Simulation summary

bare Rh(111) surface, ordered monolayer of the phosphonic acid C12H24F3O3P (R-PO(OH)2 → RPO3H* + ½ H2, R = 12,12,12-trifluorododecyl), 4.6 molecules/nm², 2 per cell / rev-vdW-DF2 / N_gauche in the tails: 0 per cell / mean count of surface attachment bonds: 2 per molecule / average adsorbate–substrate bond length d(O–Rh): 2.13 Å